We ran DFT-r2SCAN on AuGaNb (P6_3/mmc, No. 194) and found that its density of states within about 0.2 eV of the Fermi energy is 0.580 states/eV per atom, its GH is 69.92 GPa, its aggregate Young's modulus Y (VRH) is 184.7 GPa, its elastic stiffness c11 is 283.0 GPa, its elastic stiffness c12 is 157.7 GPa and its elastic stiffness c13 is 108.0 GPa.

When CuMg2 (Fm-3m, No. 225) is calculated with DFT (LDA), the density of states within about 0.2 eV of the Fermi energy is 0.457 states/eV per atom, the mean carrier speed at the Fermi energy is 9.615 10⁵ m/s, the GH is 9.79 GPa, the aggregate Young's modulus Y (VRH) is 27.49 GPa, the elastic stiffness c11 is 83.14 GPa and the elastic stiffness c12 is 29.66 GPa.